Calculated properties

PBEsol gives Sr2ZrTiO6 [P4mm] a volume of 13.0 Å³ per atom.
optB88-vdW predicts that Zr5C3Si2 [#12] (external pressure of 3 GPa) has a computed band gap of 0.00 eV.